Simulation summary

When InAgPt2 (P4/mmm, No. 123) is calculated with DFT-r2SCAN, the In 5p orbital occupancy per atom is 2.1 and the band center ε_5p − EF of occupied In states is -4.49 eV.
We ran DFT-r2SCAN on Al3KCs2F12 (R-3m, No. 166) and found that its Cs 5p orbital occupancy per atom is 5.9, its Cs 5p-band center vs. VBM (occupied states) is -4.21 eV, its K 3p orbital occupancy per atom is 6.0, its K 3p-band center vs. VBM (occupied states) is -8.85 eV, its Al 3p orbital occupancy per atom is 0.5 and its Al 3p-band center vs. VBM (occupied states) is -3.51 eV.
We ran r²SCAN+rVV10 on CrMgKTe3 (P2_1/m, No. 11) and found that its Te 5p orbital occupancy per atom is 4.9 and its Te 5p-band center vs. VBM (occupied states) is -2.60 eV.
When InPbSbBr6 (P-31c, No. 163) is calculated with r²SCAN+rVV10, the Sb 5s orbital occupancy per atom is 2.0, the Sb 5s-band center vs. VBM (occupied states) is -8.62 eV, the Sb 5p orbital occupancy per atom is 2.1, the Br 4p orbital occupancy per atom is 5.3 and the Br 4p-band center vs. VBM (occupied states) is -3.04 eV.
When In2Pd4YBa (P-6m2, No. 187) is calculated with DFT-r2SCAN, the In 5s orbital occupancy per atom is 1.3, the band center ε_5s − EF of occupied In states is -5.91 eV, the In 5p orbital occupancy per atom is 2.2 and the band center ε_5p − EF of occupied In states is -2.68 eV.
We ran DFT-r2SCAN on Ga2Au2AgY (P-3m1, No. 164) and found that its Ga 4s orbital occupancy per atom is 1.3, its band center ε_4s − EF of occupied Ga states is -6.80 eV, its Ga 4p orbital occupancy per atom is 2.5 and its band center ε_4p − EF of occupied Ga states is -3.39 eV.
We ran DFT-r2SCAN on Ho2Al (Pnma) and found that its Ho 5d orbital occupancy per atom is 2.1, its band center ε_5d − EF of occupied Ho states is -1.59 eV, its Al 3p orbital occupancy per atom is 2.4 and its band center ε_3p − EF of occupied Al states is -1.83 eV.
When Co10AlB3 (Fm-3m) is calculated with DFT-r2SCAN, the Co 3d orbital occupancy per atom is 7.8, the band center ε_3d − EF of occupied Co states is -2.62 eV, the Al 3p orbital occupancy per atom is 2.6, the band center ε_3p − EF of occupied Al states is -4.03 eV, the B 2p orbital occupancy per atom is 2.9 and the band center ε_2p − EF of occupied B states is -4.66 eV.
We ran DFT-r2SCAN on EuCO2Cl (C2/m) and found that its O 2p orbital occupancy per atom is 4.6, its O 2p-band center vs. VBM (occupied states) is -6.28 eV, its Cl 3p orbital occupancy per atom is 5.4 and its Cl 3p-band center vs. VBM (occupied states) is -4.95 eV.
We ran r²SCAN+rVV10 on Ba8SbP3I4 (R-3m, No. 166) and found that its Ba 5p orbital occupancy per atom is 6.0, its Ba 5p-band center vs. VBM (occupied states) is -12.96 eV, its Sb 5s orbital occupancy per atom is 1.8, its Sb 5s-band center vs. VBM (occupied states) is -7.16 eV, its Sb 5p orbital occupancy per atom is 5.0 and its Sb 5p-band center vs. VBM (occupied states) is -0.32 eV.
When Al2AgLa3 (P4/mmm, No. 123) is calculated with DFT-r2SCAN, the La 5d orbital occupancy per atom is 2.3, the band center ε_5d − EF of occupied La states is -1.67 eV, the La 4f orbital occupancy per atom is 0.1, the band center ε_4f − EF of occupied La states is -1.05 eV, the Ag 4d orbital occupancy per atom is 9.8 and the band center ε_4d − EF of occupied Ag states is -4.94 eV.
When Pt4La2P3 (I-4m2, No. 119) is calculated with DFT-r2SCAN, the P 3p orbital occupancy per atom is 3.6 and the band center ε_3p − EF of occupied P states is -4.81 eV.
When Sb4AsTe7 (P-3m1, No. 164) is calculated with r²SCAN+rVV10, the As 4p orbital occupancy per atom is 3.1, the band center ε_4p − EF of occupied As states is -4.16 eV, the Te 5s orbital occupancy per atom is 1.9, the band center ε_5s − EF of occupied Te states is -11.79 eV, the Te 5p orbital occupancy per atom is 4.2 and the band center ε_5p − EF of occupied Te states is -3.36 eV.
We ran DFT-r2SCAN on Al2InLa3 (P-3m1, No. 164) and found that its La 5d orbital occupancy per atom is 2.2, its band center ε_5d − EF of occupied La states is -1.83 eV, its La 4f orbital occupancy per atom is 0.1, its band center ε_4f − EF of occupied La states is -1.01 eV, its In 5s orbital occupancy per atom is 1.2 and its band center ε_5s − EF of occupied In states is -5.43 eV.
We ran DFT-r2SCAN on ThPS (P4/nmm) and found that its Th 6d orbital occupancy per atom is 2.4, its Th 5f orbital occupancy per atom is 0.7, its band center ε_5f − EF of occupied Th states is -2.88 eV, its P 3p orbital occupancy per atom is 3.4, its band center ε_3p − EF of occupied P states is -3.46 eV and its S 3p orbital occupancy per atom is 4.5.
When In2AgLa (Cmcm, No. 63) is calculated with DFT-r2SCAN, the La 5d orbital occupancy per atom is 2.0, the band center ε_5d − EF of occupied La states is -1.85 eV, the La 4f orbital occupancy per atom is 0.1, the band center ε_4f − EF of occupied La states is -1.30 eV, the Ag 4d orbital occupancy per atom is 9.7 and the band center ε_4d − EF of occupied Ag states is -5.22 eV.